Crystal	Symmetry	Functional	Density of electronic states g(E) within roughly 0.2 eV on either side of the Fermi level [states/eV per atom]	Average Fermi velocity [10⁵ m/s]
ScAg	P4/nmm	GGA-PBEsol	1.359	1.505